HSE06 gives interstitial H near the interface of SiO2 on relaxed Si0.75Ge0.25(001) (8.6 Å into Si0.75Ge0.25 from interface 1, Si coordination 2 (charge +1) and 1 (charge -1)) (remark: one site in one model; a metastable level; its depth differs with its charge; this method missed its lab check; includes rebonding) an optical (vertical) defect level for charge -1 → 0, referenced to the valence band edge of Si0.75Ge0.25 of 0.09 eV, an E_relax after vertical transition (-1 → 0) of 0.19 eV and a 1D configuration coordinate offset ΔQ, charge states 0/-1 of 5.7 amu^½ Å.